Crystal  Space group  Case  Method  Remark  Result
trigonal MgGeF6 (magnesium hexafluorogermanate)  P-31c  -  MN12-SX  -  computed smallest direct gap 8.548 eV; median energy of the optical transitions 17.97 eV
orthorhombic POI3  Pmn21  -  r2SCAN+D3(BJ)  -  mean electron mass 2.06 m_e
cubic Os3Si  Fm-3m  -  HSE06  -  density of states within about 0.2 eV of the Fermi level 0.524 states/eV per atom; mean Fermi velocity 2.243 10⁵ m/s; elastic constant C11 167.2 GPa; elastic constant C12 425.1 GPa; elastic constant C44 109.5 GPa
trigonal CaCd2AsSb  P3m1  -  r2SCAN  -  computed band gap 0.18 eV
monoclinic V3Te2Se2  C2/m  spins ferromagnetic  HSE06  -  largest spin moment on one atom 2.033 μB
CaSc2O4  Pnma  +1.5% uniaxial strain along [010]  rigid-ion Morse (force field)  -  energy relative to the unstrained cell 2.273 meV/atom; uniaxial stress, positive in tension 4.071 GPa
NaAg3HfTe4  P-43m  -  AM05  -  energy of formation -0.46 eV/atom
rhombohedral SrMgPt4Sn2  R-3m  +1.5% uniaxial strain along [0001]  PET-OMAD-S (machine-learned potential)  -  volume 20.0 Å³/atom
Ce2Pt4ZnAl3  P-4m2  -  PET-OMat-S (machine-learned potential)  -  bulk modulus 109 GPa
Sr2LaTaO6  C2/m  -  PBEsol  -  volume 15.0 Å³/atom
tetragonal CoNiP  P4/nmm  -  PBEsol  -  volume 10.5 Å³/atom
tetragonal Ca2BiI  P4/mmm  -  LDA  -  density of states within about 0.2 eV of the Fermi level 0.122 states/eV per atom
tetragonal Zr2AuNiCu2In2  P-4m2  -  HSE06  -  density of states within about 0.2 eV of the Fermi level 0.196 states/eV per atom
Ba4W2SO7  C2/m  -  PBEsol  without LO-TO splitting  top optical phonon 656 cm-1
orthorhombic CoCu  Amm2  -  r2SCAN  -  net moment 0.88 μB/atom
trigonal Pd3Nb2S8  P-3m1  -  optB88-vdW  -  computed band gap 0.96 eV
rhombohedral NiNbO3  R-3c  -  PBEsol  -  energy of formation -1.81 eV/atom
monoclinic Cr3SnO8  P2  -  LDA  -  computed band gap 0.00 eV
Mg2Sn3ZnO6  Pm  -  r2SCAN+rVV10  -  mean electron mass 0.50 m_e
rhombohedral BiAt3  R-3  -  DD-r2SCANH  -  computed smallest direct gap 2.585 eV
tetragonal Mg3Au4Ga  P4/mmm  -  PBEsol  -  lowest optical phonon at the zone centre (negative if imaginary) 28.29 cm⁻¹
trigonal BaTeWO6  P3  -  r2SCAN  -  energy of formation -2.24 eV/atom
Mg2LuSbO6  R3  -  HSE06  -  computed band gap 5.25 eV
hexagonal Kr (krypton)  P63/mmc  -1% uniaxial strain along [1-100]  LDA  without LO-TO splitting  top optical phonon 65 cm-1